First-principles data

[r2SCAN on HSE06 geometries] orthorhombic HfO2 (hafnia) (space group Pca21), Lu_{Hf} defect, charge 0, spin 1/2, about C1 symmetry, nucleus: Hf with 7 O at 2.03 to 2.21 Å, 2.18 Å from the atom with the most spin (remark: a lower, rearranged state exists; the defect's images may have set the spin's place; the electron may be partly the host's own; the isotropic part lacks core polarization): isotropic ¹⁷⁷Hf hyperfine coupling a = -21.1 MHz, axial ¹⁷⁷Hf hyperfine coupling b (A∥ = a + 2b) = 0.59 MHz